Calculated properties

## SiHF3 adsorbed on Si-terminated Mo3Si(110)
RPBE//rev-vdW-DF2 results
remark: the same calculation in rev-vdW-DF2 missed its lab check
Ead (negative = bound): -0.13 eV
formation energy referenced to gas-phase HF, SiH4 and H2: -3.65 eV